Simulation summary

OH/H₂O-terminated GaN(0001) (3:1 ratio, one ligand on every top Ga), etch step *Ga + *OH + HCl(g) → *Ga-Cl + H2O(g) (HCl turning OH into H2O), 1.05 nm² cell
functional: transition-state theory on HSE06-D3(BJ)//r2SCAN+rVV10
remark: not checked against measurements; a higher saddle may lie on the way; other bonds change too; the polar slab has an unscreened field; the products lie above the transition state; the saddle covers only a later part of the step; the saddle may be that of another motion; the surface is metastable, as it has a lower form
log10 of the rate per vacant site in s⁻¹ for barrier crossing from the gas phase, 1 Torr and 600 °C: 3.7
log10 of the rate constant of crossing the barrier in s⁻¹ from the start of the path, 25 °C: 10.5
log10 of the rate constant of crossing the barrier in s⁻¹ from the start of the path, 250 °C: 11.3
log10 of the rate constant of crossing the barrier in s⁻¹ from the start of the path, 600 °C: 11.7

wurtzite-structure GaN with an overall cation-site Sc fraction of 16.7% and the dopants filling adjacent cation layers along c in turn, stress-free, Ga40Sc8N48 cell, single domain
functional: DFT (PBEsol)
remark: not checked against measurements
e33: 0.82 C/m2
e31: -0.38 C/m2
e15: -0.33 C/m2
e31,f: -0.65 C/m2

single Al atom on unsupported 1H-phase MoTe₂ monolayer with one substitutional O at an upper-face Te site
functional: r2SCAN+rVV10
remark: not checked against measurements
penetration barrier from above, relative to the landing site: 2.40 eV
penetration barrier from below, relative to the landing site: 1.31 eV

W(OH)(ads) → WO(ads) + H(ads) on Si-terminated tetragonal WSi₂(112)
functional: optB88-vdW//rev-vdW-DF2
remark: the same calculation in rev-vdW-DF2 missed its lab check; the barrier may be too low, as DFT didn't follow the whole path
energy barrier for the surface reaction from the adsorbed initial state: 1.26 eV

F atom transfer from adsorbed SiHF to the Si-terminated TaSi₂(101̄2) surface, leaving SiH*
functional: rev-vdW-DF2
remark: the surface itself rearranges
F-Si separation at the saddle point for the dissociating bond: 2.19 Å
rigid-slab imaginary frequency at the first-order saddle point, given as a positive number: 133 cm^-1
net Bader charge of the adsorbate at the transition state: -0.64 e
ZPE(TS) − ZPE(reactant state): -0.03 eV

the aqueous equilibrium [Ga(H2O)6]³⁺ + C4H4O4²⁻ ⇌ [Ga(C4H4O4)(H2O)5]⁺ + H2O, ligand, in any protonation state: succinate
functional: r2SCAN-D4/SMD//B3LYP-D4 with no outer waters
remark: the same calculation in ωB97M-V/SMD missed its lab check; the method's mean absolute error on like measurements is 8.8 log units
lg K for complex formation at 25 °C: 24.0

gas-phase reaction ZnH(SiH3) → Zn + SiH4
functional: r2SCAN-D4//PBE0-D3(BJ)
remark: not checked against measurements
ΔH_rxn at 298 K: 16.2 kJ/mol

Si₂Ge≡Si• centre near the HfO₂/SiO₂/Si₀.₇₅Ge₀.₂₅(001) interface, Si₀.₇₅Ge₀.₂₅ pseudomorphically strained to Si, 0.4 Å into the Si0.75Ge0.25 from interface 1, the upper (001) face of Si0.75Ge0.25 against SiO2, total charge 0, reaction: Si-H → bare Si + H in a nearby bond
functional: RPBE + transition-state theory with a kT/h prefactor
remark: one path at one site in one model; the same calculation in HSE06 missed its lab check
log₁₀ of the forward reaction rate (s⁻¹) including zero-point energy at 125 °C: -15.2
log₁₀ of the forward reaction rate (s⁻¹) including zero-point energy at 400 °C: -3.5

the gas-phase dissociation c-C6H12 → C6H11 (SMILES [CH]1CCCCC1) + H, parent molecule: cyclohexane
functional: B2GP-PLYP-D3(BJ)//ωB97X-D3(BJ)
remark: not checked against measurements
bond cleavage energy at 0 K: 4.09 eV

α-quartz SiO2 (P3221), Hf on Si's site next to a vacancy of O, charge +1, spin 1/2, about C1 symmetry, nucleus: O with 2 Si at 1.59 to 1.64 Å, 1.59 Å from the atom with the most spin
functional: HSE06 hybrid DFT
remark: this charge is never the stable one
isotropic hyperfine parameter a for ¹⁷O: -52.6 MHz
¹⁷O axial hyperfine parameter b with A∥ = a + 2b: -9.78 MHz
¹⁷O quadrupole coupling constant: -5.09 MHz
EFG asymmetry parameter η: 0.14
Voronoi spin population of the atom: 0.065 electrons
s-orbital spin population in the atom's PAW sphere: 0.006 electrons

indium gallium oxide (amorphous, 1 In per 5 Ga), In atom (neighbours O at 2.13, 2.14, 2.16, 2.17, 2.22 and 2.43 Å; nearest metal Ga at 3.06 Å; 3.64 Å from the defect) at an O vacancy (charge +1; the missing O was bonded to 3 Ga; nearest metals Ga at 1.5 Å, Ga at 2.4 Å, Ga at 2.7 Å, Ga at 2.8 Å and Ga at 3.1 Å)
functional: HSE06 on r2SCAN geometries
remark: a learned potential made the glass; it may ionize in a larger cell; this form is never the stable one in HSE06
s-orbital spin population in the atom's PAW sphere: 0.004 electrons
p-electron spin moment of the atom within its PAW sphere: 0.001 electrons
d-orbital spin population in the atom's PAW sphere: 0.000 electrons

gallium zinc oxide (amorphous, 1 Ga per 1 Zn), O atom (bonded to 2 Ga; to 2 Ga and 1 Zn without the defect; 1.69 Å from the defect) at interstitial H (charge -1; as a hydroxyl; nearest metals Zn at 2.3 Å, Ga at 2.3 Å, Ga at 2.5 Å, Ga at 3.2 Å and Zn at 3.3 Å)
functional: r2SCAN meta-GGA
remark: not checked against measurements; a learned potential made the glass; it may ionize in a larger cell; metals trap two of the electrons, and in HSE06 such forms are almost never as stable as charge +1; includes a lasting rearrangement of the glass; without the cell's charged background, about 0.2 eV higher per unit of positive charge; with the core hole its sign may differ
initial-state O 1s core-level shift (CLS) from the mean O binding energy in the defect-free film: -0.73 eV
O 1s BE shift (initial state only, same atom, defective minus pristine): -0.78 eV

Zr₄Al₃ (P6/mmm, No. 191), O interstitial
functional: RPBE + defect scattering theory
remark: not checked against measurements
direction-averaged residual resistivity per atomic percent in the dilute limit: 19.5 μΩ cm per at.%

adsorbed CH₃NCH₂ on Al/Sc-terminated Al₃Sc(111)
functional: RPBE//rev-vdW-DF2
remark: the same calculation in rev-vdW-DF2 missed its lab check
adsorption energy E_ads (negative = bound): -1.06 eV
formation energy relative to CH₄(g), NH₃(g) and H₂(g): 2.26 eV

hydroxylated m-HfO₂(001) [7.6 bridging OH nm⁻²], etch step *Hf + *OH + HF(g) → *Hf-F + H2O(g) (HF turning OH into H2O), 1.06 nm² cell
functional: HSE06-D3(BJ)//r2SCAN+rVV10
remark: not checked against measurements; a better way to the gas may need less; the barrier may be largely the molecule's release from another site
overall activation barrier including product desorption (maximum energy increase from any state to a subsequent one): 0.60 eV

c-In₂O₃, Mg substituting for In, charge 0, spin 1/2, on the In site with 6 O at a mean 2.19 Å, about C2 symmetry, nucleus: In with 6 O at 2.12 to 2.23 Å, 2.23 Å from the atom with the most spin, mean of 2 alike
functional: DD-PBE0 on HSE06 geometries
remark: a lower, rearranged state exists; the isotropic part lacks core polarization
A_iso(¹¹⁵In): -58.5 MHz
¹¹⁵In dipolar hyperfine coupling T (A∥ = A_iso + 2T): -1.53 MHz

aqueous cleavage of the B-O bond of B(OH)2-OSi(OH)3 (a cluster model of borosilicate glass) by HO2⁻ (keeping its O-O bond), 3 further explicit waters, etchant at 1 mol/L, associative path
functional: r2SCAN-D4/SMD//B3LYP-D4
remark: this method missed its lab check; the change with temperature is unreliable
base-10 logarithm of the per-bond Eyring rate in s⁻¹ at 80 °C and an etchant concentration of 1 mol L⁻¹: 6.0

Cu2O(100) with 5.6 bridging OH per nm² (a model of copper's native oxide) versus methylated amorphous SiO2 (a model of SiOCH), with 2.8 Si-CH3 and 1.4 OH per nm², initial uptake of bis(ethylcyclopentadienyl)ruthenium after the inhibitor acetylacetone (enol) (100 Pa; a full layer wherever it stays), precursor at 10 Pa
functional: transition-state theory on rev-vdW-DF2//r2SCAN+rVV10 (no better than guessing on published processes)
remark: this method missed its lab check on sticking probabilities; first steps on ideal surfaces, not a film's selectivity; one patch of a glass that a learned potential made; the slab may have a lower form; this approach missed its lab check on selectivity; uptake on SiOCH may be too high; uptake on oxidised Cu may be too low
log10 of the uptake rate on oxidised Cu over that on SiOCH at 250 °C: -14.0
log10 of the uptake rate on oxidised Cu over that on SiOCH at 350 °C: -11.8

HfN (Fm-3m), randomly placed W atoms on Hf sites, 2.9 per 100 lattice sites, or 6% of the Hf sites
functional: DFT (PBEsol)
calculated density: 14.3 g/cm^3
relative volume difference from the pristine crystal with the same number of sites (uncertain by 0.5 percentage points or more): -0.8 %

the aqueous conversion of C6H8O7 (singlet, protonated at alcohol O and carboxyl O ×3) to C6H8O7 (singlet, closed by a hydrogen bond from an acidic OH to another of its oxygens, protonated at alcohol O and carboxyl O ×3), ligand, in any protonation state: citrate
functional: ωB97M-V/SMD//B3LYP-D4 with no outer waters
remark: not checked against measurements
ΔG° at 25 °C: 4.2 kJ/mol

nitrogen in-diffusion at the stepped Mo(321) surface, 1.8 N atoms/nm², from its most stable site up to 2.15 Å deep to that 2.15 to 4.3 Å deep
functional: rev-vdW-DF2
overall classical barrier height (ZPE excluded): 1.33 eV
shift in activation energy due to zero-point vibrations: -0.02 eV
attempt frequency at 300 °C: 6.5e+12 s⁻¹

monoclinic (P21/c) ZrO2 with Sc on 12.5% of the cation sites and Ta on 12.5% of the cation sites, stress-free, one quasi-random Zr24Sc4Ta4O64 cell
functional: DFT-LDA
remark: not checked against measurements
theoretical band gap (counting any defect levels): 3.33 eV

decomposition of chemisorbed or physisorbed CH₃C to surface-bound CH₂C and H on Al/Ir-terminated IrAl(110)
functional: harmonic transition-state theory on rev-vdW-DF2
remark: this method missed its lab check on barriers
log10 k_fwd (s⁻¹) at 200 °C: 4.2
log10 k_fwd (s⁻¹) at 300 °C: 5.5
log10 k_fwd (s⁻¹) at 400 °C: 6.4
300 °C reverse rate constant per site at unit coverages, log10(k/s⁻¹): 5.2

SrVO₃(001)/Pca2_1-HfO₂(001)/SrVO₃(001) heterostructure in short circuit with VO₂ electrode termination at both interfaces, 8 cation planes thick, cubic perovskite SrVO3 strained to fit the film, abrupt single-domain model, polarization counted from cubic fluorite
functional: r2SCAN+rVV10
remark: not checked against measurements; the electrode is strained by up to 7.2%; an electrode reconstructed; sensitive to spin
D (mid-film): 63.2 μC/cm2